Simulation summary

Formula & Space group & Case & Method & G [GPa] & E-modulus [GPa] \\
\hline
Hf$_{2}$N$_{2}$S & #164 & - & r²SCAN & 88.1 & 227 \\
Na2HgO2 & I4/mmm & - & r²SCAN & 25 & 63 \\
CaIn$_{2}$P$_{2}$ & #194 & - & r2SCAN+rVV10 & 40 & 99 \\
Yb$_{4}$Mg$_{3}$Ga & #229 & - & r²SCAN & 25 & 60 \\
LaNiZn & #62 & - & PBE & 16.2 & 45 \\
TiTaNb$_{2}$ & #225 & - & PBE & 28 & 79 \\
K$_{2}$ZnBr$_{4}$ & #4 & - & r2SCAN+rVV10 & 6 & 16 \\
HgB$_{2}$O$_{3}$F$_{2}$ & #5 & - & r2SCAN+rVV10 & 46 & 119 \\
antifluorite Li$_{2}$S & #225 & - & PBE & 33 & 78 \\
TlCrSe$_{2}$ & #160 & - & r²SCAN & 27 & 69 \\
MoCrP & #62 & - & r²SCAN & 95 & 246 \\
Y2ScB5 & Cmcm & - & PBE & 98 & 227 \\
Ta$_{3}$WMoC$_{4}$ & #160 & - & r²SCAN & 177.1 & 450 \\
Eu$_{3}$Pb & #221 & - & r²SCAN & 21.4 & 51 \\
ZrTiF$_{6}$ & #225 & - & PBE & 26 & 71 \\
V$_{3}$AlB$_{2}$ & #59 & - & r²SCAN & 155 & 369 \\
Ba$_{3}$Ir$_{4}$In$_{4}$ & #217 & - & r²SCAN & 33 & 88 \\
Na$_{2}$SeO$_{4}$ & #70 & - & PBE & 19.6 & 50 \\
ScWC$_{2}$ & #166 & - & PBE & 184.1 & 446 \\
Ba2 Mo1 O6 Os1 & Fm$\bar{3}$m & - & r2SCAN+U & 95 & 240 \\
LaTeI & #62 & spin-unpolarized & r2SCAN+rVV10 & 13 & 36 \\
TaMoC & #14 & - & r²SCAN & 150 & 386 \\
Na$_{4}$SnS$_{4}$ & #114 & - & r²SCAN & 12 & 31 \\
CaGeSiO$_{5}$ & #15 & - & r²SCAN & 68 & 179 \\